- Sr-Co-Ga compound SrCo₂Ga₂ (space group I4/mmm): HISS calculated band gap 0.00 eV
- FI₂La (space group P6₃/mmc): TASK (remark: doubtful: the run may have ended in a false, metastable or unconverged electronic or spin state) calculated band gap 3.77 eV
- CaMg5P4 (space group P-3m1), (11-20) surface, 8.4 Å film: r2SCAN calculated band gap 1.78 eV
- GeTe₆Ti (space group C2/m), sheet, 2 layers: MS1 calculated band gap 0.43 eV
- B2 CoSc: HSE03 calculated band gap 0.00 eV [experimental value: band gap = 0 eV (CsCl type, a metal, no gap)]
- Rh-Ni-In compound Rh₄NiIn₅ (space group P4/mmm): r²SCAN-L calculated band gap 0.00 eV
- Mn-Ni-Cd compound MnNiCd₆ (space group P4/mmm): r2SCAN calculated band gap 0.00 eV
- Hf3Mn2Pd (space group P4/mmm), (110) surface, 9.0 Å film: HSE06 calculated band gap 0.00 eV
- Mg-Y-Zr compound Mg₆Y₂Zr (space group P6/mmm), (112̄0) face, 8.9 Å film: HSE12s calculated band gap 0.00 eV
- tungsten indium oxide WInO₄ (space group Cmmm), (0 1 0) face, 7.0 Å film: PBEsol calculated band gap 0.00 eV
- La-Ni-Zn compound LaNi₃Zn₂ (space group Cmcm), (1 1 0) face, 18.4 Å film: PBEsol calculated band gap 0.00 eV
- Co-Ag-Cu compound Co₂AgCu (space group R3m), (112̄0) face, 5.2 Å film: HSE06 calculated band gap 0.00 eV